## LaPd$_{4}$Zn (Cmmm), -4.5% (100) biaxial strain, out-of-plane dimension fixed
HSE06 results
lowest zone-centre optic mode frequency (negative when imaginary): 43.44 1/cm

## Li$_{2}$Ba$_{2}$PAs (P$\bar{6}$m2)
MACE-MPA-0 (machine-learned potential) results
lowest zone-centre optic mode frequency (negative when imaginary): 62.44 1/cm

## Ti$_{4}$RhIn (P4/mmm)
r²SCAN results
lowest zone-centre optic mode frequency (negative when imaginary): 99.09 1/cm

## SrCr$_{2}$C$_{2}$ (I4/mmm), (001) plane strained biaxially by +0.5%
r²SCAN results
lowest zone-centre optic mode frequency (negative when imaginary): 74.37 1/cm